Simulation summary

## hydroxylated α-cristobalite SiO₂(101) (single silanols, 4.9 OH/nm²), band of the O-H stretch of OH bonded to Si (one mode per cell) at the reacting site before the step O-MoOCl3* + NH3 → O-MoOCl2(NH2)* + HCl (earlier: MoOCl4 binds at O-H and loses Cl as HCl), 1.6 nm² cell
DFT-PBEsol results
remark: not checked against measurements
IR intensity per cell with the field normal to the surface: 8.9 km/mol